Q: What does HISS give for oxygen interstitial (O_i) in amorphous In-Ga oxide with In:Ga = 2:1 (at a site where it rests at charge 0 as a peroxide ion, with O bonded to Ga at 2.14 Å, In at 2.24 Å, In at 2.44 Å, and O bonded to Ga at 2.05 Å, In at 2.23 Å, In at 2.40 Å, In at 2.63 Å) (remark: a learned potential made the glass; not checked against measurements, and a related check on crystals missed; a single hole may be bound too weakly; one site in one model; a lower form of another sort isn't counted)?
A: The effective correlation energy U_eff is -0.55 eV.

Task: estimate the r²SCAN result for diffusion of the pair of substitutional Al and a vacancy on Ta sites along the (10-11) twin boundary in WC-type TaN (remark: not checked against measurements).
Answer: migration barrier along [1-210] 2.74 eV and migration barrier along [10-1-2] 3.84 eV

Q: What does rev-vdW-DF2 give for Al(iPr-amd)I adsorbed on Al-terminated Ni2Al3(10-11) (iPr-amd: N,N'-diisopropylacetamidinate) (remark: some starts fell apart, so it may be short-lived)?
A: The Bader net charge Q_ads is -1.92 e, the work function shift on adsorption at 1 adsorbate per 1.93 nm² is -0.06 eV and the highest harmonic vibrational frequency of the adsorbate is 3054 cm^-1.

Q: What does DD-PBE0 on HSE06 geometries give for a tungsten-for-indium substitution neighboring fluorine at an interstitial site in ZnGaInO4 (space group P2/m, #10) (Ga and Zn ordered in rows, charge +1, spin 1/2, on the In site with 6 O at a mean 2.19 Å, about Cs symmetry, nucleus: O with 1 Zn at 2.05 Å, 1 W at 2.08 Å and 2 In at 2.13 to 2.19 Å, 2.08 Å from the atom with the most spin, mean of 2 alike) (remark: sensitive to the k-mesh)?
A: The ¹⁷O hyperfine coupling (A_xx + A_yy + A_zz)/3 is -1.40 MHz, the uniaxial hyperfine constant b of the oxygen-17 nucleus (A∥ = a + 2b) is -3.99 MHz, the eQV_zz/h at the ¹⁷O nucleus is -0.81 MHz and the integrated spin magnetization in the atom's Voronoi volume is 0.040 electrons.

Q: What does scalar-relativistic ωB97M-V give for an isolated pair of neutral La and Pb atoms (lowest electronic state found, classical scattering by the repulsive part of the potential, by centre-of-mass energy) (remark: not checked against measurements)?
A: The MTCS at 100 eV is 6.47 Å², the MTCS at 300 eV is 4.11 Å², the MTCS at 1000 eV is 2.37 Å² and the MTCS at 3000 eV is 1.32 Å².

Q: What does ωB97M-V/SMD//B3LYP-D4 give for H3PO4-mediated Si–O bond scission in the SiO2 model cluster Si(OH)3-OSi(OH)3 in water (2 additional explicit water molecules, 1 M etchant, associative mechanism) (remark: this method missed its lab check)?
A: The reactant-complex free energy at 25 °C, referenced to the free reactants is 2.3 kJ mol⁻¹, the first transition-state free energy referenced to the reactants at infinite separation (silicon–oxygen bond formation, 25 °C) is 40.6 kJ mol⁻¹, the free energy of intermediate 1 (adduct) at 25 °C with respect to the separated reactants is 39.9 kJ mol⁻¹, the ΔG of TS2 vs. separated reactants (H transfer, 25 °C) is 61.1 kJ mol⁻¹, the Gibbs energy ΔG of the 2nd intermediate (addition complex) relative to the infinitely separated reactants at 25 °C is 51.9 kJ mol⁻¹ and the Gibbs free energy of TS3 (Si-O bond cleavage) relative to the separated reactants at 25 °C is 68.6 kJ mol⁻¹.

Q: What does rev-vdW-DF2 give for the reaction SiH3N(CH3)2* → SiH2N(CH3)2* + H* on Si-terminated tetragonal MoSi2(112) precovered with 5.6 I per nm² (1.24 nm² cell) (remark: this method missed its lab check on clean surfaces' barriers; the surface itself rearranges; the layer rearranges into a higher form than its reference, and a lower one may exist; the search may have missed a lower arrangement of the layer)?
A: The activation energy from the adsorbed reactant is 0.51 eV.

Q: What does r²SCAN-D4//ωB97X-D3(BJ) give for the protonolysis reaction RuCl2(CO)3(g) + CH3OH(g) → Ru(CH3O)Cl(CO)3(g) + HCl(g) (remark: the same calculation in ωB97M-V missed its lab check on transition metals' reaction enthalpies)?
A: The ΔH_r(T = 298 K) is 41.3 kJ mol⁻¹.

Q: What does ωB97X-D3(BJ) give for gaseous Co(CO)2(NO)(SMe2)⁺ (doublet, cation of: dicarbonyl(dimethyl sulfide)(nitrosyl)cobalt)?
A: The shortest distance from the central cobalt atom to a ligand carbon atom is 1.938 angstrom, the longest Co–C distance from the central atom to a ligand is 1.963 angstrom, the Co–N distance is 1.798 angstrom, the Co–S distance is 2.310 angstrom, the θ(C–Co–C) is 99 deg and the narrowest C–Co–N angle is 102 deg.

Q: What does r²SCAN with a full core hole give for the mean spectrum of 8 random O atoms in a-In2O3 (defect-free quenched configuration #5, spectral broadening 1 eV, measured ZnO peak used as the energy calibration standard) (remark: not checked against measurements; a learned potential made the glass)?
A: The O K-edge absorption cross section at the 1st of 2 peaks is 1.05 Mb and the oxygen K-edge photoabsorption cross section at peak 2 of 2 is 0.66 Mb.

Q: What does HSE06 give for a scandium-for-silicon substitution in sinoite (Si2N2O) (charge 0, spin 1/2, about C1 symmetry, nucleus: N with 2 Si at 1.66 to 1.68 Å and 1 Sc at 1.99 Å, 3.04 Å from the atom with the most spin)?
A: The net p-electron spin within the atom's projector augmented-wave sphere is 0.026 electrons.

Q: What does collision-limit rate theory on ωB97M-V//ωB97X-D3(BJ) give for the protonolysis reaction Ti(CH3O)3Br(g) + CH3OH(g) → Ti(CH3O)4(g) + HBr(g) (remark: this method missed its lab check on rates; no saddle was found, and the real rate may be far lower; a second search found a slower path, over a saddle)?
A: The log10 k_∞ at 100 °C (upper limit, k_∞ in cm³ molecule⁻¹ s⁻¹) is -14.8, the log10 k_∞ at 200 °C (upper limit, k_∞ in cm³ molecule⁻¹ s⁻¹) is -13.8, the log10 k_∞ at 300 °C (upper limit, k_∞ in cm³ molecule⁻¹ s⁻¹) is -13.2 and the log10 k_∞ at 400 °C (upper limit, k_∞ in cm³ molecule⁻¹ s⁻¹) is -12.7.

Q: What does DD-r²SCAN give for silicon on the carbon site neighboring oxygen at an interstitial site in 4H-SiC (space group P63mc, #186) (most favourable atomic arrangement for each defect charge) (remark: not checked against measurements)?
A: The minimum eigenvalue of the elastic dipole tensor P(q = -2), electron chemical potential at the VBM (positive for a defect that expands the host) is 31.0 eV, the second-largest principal value of the elastic dipole tensor P_ij at q = -2 with the Fermi level at the valence band edge (positive sign for expansion) is 31.3 eV and the largest eigenvalue of the defect force-dipole tensor at charge -2, with the Fermi level at the valence band edge (positive when the defect expands the lattice) is 46.1 eV.

Q: What does CCSD(T)//ωB97X-D3(BJ) give for the gas-phase EI fragmentation SnCl4(NH3) + e⁻ → [SnCl3(NH3)]⁺ + Cl + 2e⁻ (remark: not checked against measurements)?
A: The thermochemical threshold at 0 K is 10.39 eV.

Task: estimate the HSE06 on r²SCAN geometries result for AlSb (F-43m) with a substitutional beryllium concentration of 1.1×10²¹ cm⁻³ (6.25% of the aluminum sublattice) (without spin-orbit coupling, r2SCAN+rVV10 cell size and shape kept as before doping, periodically spaced neutral dopants) (remark: this method missed its lab check).
Answer: calculated bandgap shift of the undoped host with the same number of holes and a uniform compensating background 0.010 eV, optical effective mass for the same hole doping modelled by a uniform neutralising background instead of dopants 0.437 m0 and unscreened free-carrier plasma energy of the dopant-free host under p-type jellium doping to the same carrier concentration 1.84 eV

Q: What does HSE06 give for an aluminum-for-hafnium substitution neighboring a lutetium-for-hafnium substitution in monoclinic HfO2 (space group P21/c, #14) (charge -1, spin 1/2, about C1 symmetry, nucleus: O with 1 Al at 1.89 Å, 1 Hf at 2.14 Å and 1 Lu at 2.57 Å, with the most spin) (remark: this charge is never the stable one)?
A: The smallest-magnitude principal value of the ¹⁷O hyperfine tensor is 32.7 MHz, the intermediate-magnitude principal value of the ¹⁷O hyperfine tensor is 33.4 MHz, the ¹⁷O principal hyperfine coupling constant (largest in magnitude) is -232 MHz and the A_iso^core(¹⁷O) is 75.7 MHz.

Q: What does r²SCAN give for an H atom (neighbours Ga at 1.55 Å (which has 3 O), In at 2.41 Å (5 O); nearest O at 2.61 and 2.65 Å) at an O vacancy holding two H (charge 0; as two H on metals; the missing O was bonded to 2 In and 2 Ga; nearest metals Ga at 1.8 Å, In at 2.3 Å, Ga at 2.5 Å, In at 2.6 Å and Ga at 3.5 Å) in amorphous indium gallium oxide with an atomic In:Ga ratio of 3:1 (remark: such values missed their lab check, which had only other elements; a learned potential made the glass)?
A: The ²H quadrupolar coupling constant (C_Q) is 0.081 MHz and the asymmetry parameter of the nuclear quadrupole interaction is 0.14.

Task: estimate the RPBE at r²SCAN's lattice result for La on Zr's site next to Si on Zr's site in monoclinic ZrO2 (space group P21/c) (charge -1, C1 symmetry, local vibrational mode: the 3rd highest of 3) (remark: its lab check passed, but had no case like this; may lie within the host's longitudinal optical band).
Answer: harmonic vibrational frequency 807 cm^-1

Task: estimate the r²SCAN molecular dynamics result for one impact of a neutral 35 eV Ar atom on Mo(110) with 0.5 ML O in threefold hollows, (2×1) (incident along the normal, on a line that passes 0.97 Å from Mo 0.1 Å below the top and 1.70 Å from Mo at the top, slab at 0 K) (remark: not checked against measurements; one trajectory, not a mean).
Answer: Ar kinetic energy after reflection 8.26 eV, fraction of incident energy retained by the reflected Ar 23.6 %, outgoing angle of the reflected argon atom with respect to the surface normal 17 deg and deflection angle of the reflected Ar from its incoming direction 163 deg

Task: estimate the r²SCAN+rVV10 result for a surface O atom (bonded to 3 La, and to N of the adsorbate; 0.6 Å above the adsorbate-free surface's top heavy atom) beside reacted NF3 (split into NO (with O from the slab, on La and O) and 3 × F (on La)) on bare hexagonal La2O3(0001) (coverage 0.83 per nm²) (remark: other products may be lower).
Answer: minimum bond distance r_min(O–La) 2.49 angstrom, length of the longest oxygen–lanthanum bond 2.72 angstrom and O–N(ads) bond length 1.36 angstrom

Q: What does binary-encounter-Bethe (BEB) theory on Hartree-Fock orbitals with an ωB97M-V threshold give for gaseous GeF4(PH3) (name: tetrafluoro(phosphine)germanium) (remark: this method missed its lab check)?
A: The maximum total ionisation cross section by electron impact is 9.84 Å².

Q: What does r²SCAN ΔSCF on HSE06 geometries give for a Si atom (bonded to 3 O at 1.63 to 1.65 Å and 1 Si at 2.50 Å; 1.2 Å from the defect's centre; 3.8 Å into the amorphous SiO2 from the interface) at an O vacancy (charge 0; 2.9 Å into the amorphous SiO2 from the interface) in a stack of amorphous Al2O3 on amorphous SiO2 (remark: atoms' shifts narrowly missed their lab check; one small model of the interface; the frozen core made Si's shifts 12% too large in test molecules)?
A: The Si 2p binding energy shift with respect to the same atom without the defect is -0.49 eV.

Task: estimate the B2GP-PLYP-D3(BJ)//ωB97X-D3(BJ) result for the gas-phase ion-pair formation e⁻ + SeH(OSiMe3) → Se(OSiMe3)⁺ + H⁻ + e⁻ (remark: not checked against measurements).
Answer: thermochemical threshold at 0 K 10.34 eV

Q: What does r²SCAN give for a Si vacancy near the interface of SiO2 on Si(001) under 1.5% biaxial tension (2.1 Å from interface 1 into the Si, bonded to 4 Si atoms) (remark: one site in one model; a lower electronic state wasn't relaxed; the defect moves or rebonds away from this site; includes a wider rearrangement of the stack; its rebonding leaves an atom further out short of a bond; the same calculation in HSE06 missed its lab check)?
A: The effective correlation energy U_eff at charge state -1 is 0.70 eV.